Simulation summary

an isolated pair of neutral N and Sc atoms, lowest electronic state found, relative to the separate atoms
functional: scalar-relativistic r2SCAN
remark: not checked against measurements; the basis may hold a barely bound electron too tightly
interatomic potential at 0.5 Å: 385.9 eV

a-InGaZnO (In:Ga:Zn = 4:2:3), H atom (neighbours In at 1.92 Å (which has 5 O), In at 2.28 Å (5 O), In at 2.34 Å (5 O); nearest O at 2.63 and 2.74 Å) at an O vacancy holding one H (charge +1; as H on metal; the missing O was bonded to 3 In and 1 Zn; nearest metals In at 2.1 Å, In at 2.3 Å, Zn at 2.3 Å, In at 2.4 Å and Zn at 3.2 Å)
functional: LAK on r2SCAN geometries
remark: such values missed their lab check, which had only other elements; a learned potential made the glass
C_Q(²H): 0.026 MHz
EFG asymmetry parameter η: 0.18

neutral Ar atom interacting with a neutral Bi atom in vacuum, lowest-energy state found, with respect to the isolated atoms
functional: scalar-relativistic Hartree-Fock
remark: not checked against measurements; lacks spin-orbit coupling, which matters here
interatomic potential at 2.8 Å: 1.053 eV
interatomic potential at 3 Å: 0.628 eV
interatomic potential at 3.25 Å: 0.327 eV
interatomic potential at 3.5 Å: 0.170 eV
interatomic potential at 3.75 Å: 0.087 eV

Ir(CH2CHCH2)2(CH2CCH2)* → Ir(CH2CHCH2)2* + CH2CCH2* on Si-terminated IrSi(011) (b < a < c)
functional: harmonic transition-state theory on rev-vdW-DF2
remark: this method missed its lab check on barriers; the barrier may be far too high, as the path may not begin at the reactant's lowest pose; no saddle was found on the path
log10 k_f(200 °C) in s⁻¹: 5.0
log10 k_f(300 °C) in s⁻¹: 6.8
log10 k_f(400 °C) in s⁻¹: 8.0
lg(k_rev/s⁻¹) at 300 °C, site-normalised, unit coverages: 6.4

W2C (No. 162), Ti interstitial migration
functional: PBEsol on r2SCAN geometries
remark: not checked against measurements
3D migration barrier: 1.44 eV
solution energy at the highest saddle point, relative to bulk Ti: 5.55 eV

polar orthorhombic (Pca21) Hf0.5Zr0.5O2 with Er on 12.5% of the cation sites and compensating vacancies on 3.12% of the O sites, stress-free, one quasi-random Hf14Zr14Er4O62 cell, uniform polarization reversal with the polar and spacer layers swapping roles
functional: HSE06 on r2SCAN+rVV10 geometries
remark: 4f levels left out
calculated E_gap (at the transition state): 5.2 eV

gas-phase dissociative ionization e⁻ + Zn(SiMe3) → Zn + SiMe3⁺ + 2 e⁻
functional: r2SCAN-D4//ωB97X-D3(BJ)
remark: not checked against measurements
thermochemical threshold E_th(0 K): 6.95 eV

AlF3 adsorbate on Al-terminated γ-TiAl (110)
functional: rev-vdW-DF2
remark: this method missed its lab check
adsorption energy (negative values indicate binding): -2.18 eV
formation energy (reference species: Al(s), HF(g), H2(g)): -5.90 eV

α-cristobalite SiO2(101) with 4.9 Cl per nm², etch step (*O)3SiCl + HF(g) + HF(g) → (*O)3SiF + HCl(g) + HF(g) (HF replacing Cl, with a second HF as the proton's relay), 1.63 nm² cell
functional: rev-vdW-DF2//r2SCAN+rVV10
remark: r2SCAN+rVV10 missed its lab check on barriers
activation energy E_a with respect to the adsorbed reactant state: 1.05 eV
E_TS (relative to separated reactants): 0.50 eV
reverse activation energy relative to the adsorbed products: 1.44 eV

gas-phase reaction e + SbH2F → SbHF + H⁺ + 2e
functional: PBE0-D3(BJ)//ωB97X-D3(BJ)
remark: not checked against measurements
thermochemical threshold E_th(0 K): 16.29 eV

neutral Si atom interacting with a neutral Hf atom in vacuum, lowest-energy state found, with respect to the isolated atoms
functional: scalar-relativistic MP2
remark: not checked against measurements; lacks spin-orbit coupling, which matters here; less sure, as one determinant describes the pair poorly
interatomic potential at 1.6 Å: 6.869 eV
interatomic potential at 2 Å: -1.534 eV
interatomic potential at 2.2 Å: -2.600 eV

gas-phase reaction OsCp2 + NH3 → OsCp(NH2) + CpH
functional: ωB97M-V//PBE0-D3(BJ)
remark: not checked against measurements
ΔH_rxn at 298 K: 301.2 kJ mol⁻¹
reaction free energy at 298 K and 1 bar: 279 kJ mol⁻¹
reaction free energy at 500 K and 1 bar: 264 kJ mol⁻¹
reaction free energy at 700 K and 1 bar: 249 kJ mol⁻¹

first transition state in the aqueous cleavage of the Si-Si bond of SiH2(OH)-Si(GeH3)3 (a cluster model of SiGe) by water, 3 further explicit waters, in pure water, direct path with no adduct; at this point: Si-O forms, Si-Si breaks and 2 H transfers
functional: ωB97M-V/SMD//B3LYP-D4
bond order (Wiberg) of the Si–Si linkage to the departing fragment: 0.48
IAO charge on the central Si atom: 1.18 e
partial charge on the leaving silicon from intrinsic atomic orbital analysis: -0.26 e
WBI(Si–O, forming): 0.55

gas-phase dissociative electron attachment e⁻ + SiMe2(NHtBu) → SiMe2 + NHtBu⁻
functional: PBE0-D3(BJ)//ωB97X-D3(BJ)
remark: not checked against measurements
thermochemical threshold E_th(0 K): 2.65 eV

gas-phase reaction RhCl(PF3)2 → RhCl(PF3) + PF3
functional: PBE0-D3(BJ)
Rh-P internuclear distance to the outgoing ligand in the undissociated reactant: 2.137 Å
sum of Wiberg-Mayer bond orders to the leaving ligand: 0.85
relaxed force constant (1/compliance constant) of the scissile bond: 255 N/m
q_Bader(LG), reactant (LG = leaving group): 0.12 e
ΔE_elec for dissociation into unrelaxed fragments: 244 kJ mol⁻¹

gas-phase dissociative ionization e⁻ + Ru(CO)3(NCMe) → Ru(CO)2(NCMe)⁺ + CO + 2 e⁻, NCMe: acetonitrile
functional: PBE0-D3(BJ)//ωB97X-D3(BJ)
remark: not checked against measurements
thermochemical threshold E_th(0 K): 8.13 eV